First-principles data

Within HSE06 ΔSCF on r2SCAN geometries, an O atom (neighbours Ga at 1.97 Å (which has 5 O), Zn at 2.12 Å (5 O), In at 2.19 Å (5 O), In at 2.23 Å (6 O)) in a-InGaZnO (In:Ga:Zn = 4:1:1) (defect-free quenched configuration #4) (remark: not checked against measurements; a learned potential made the glass) is found to have an O 1s core-level binding energy shift relative to the O average in the defect-free film of 0.14 eV.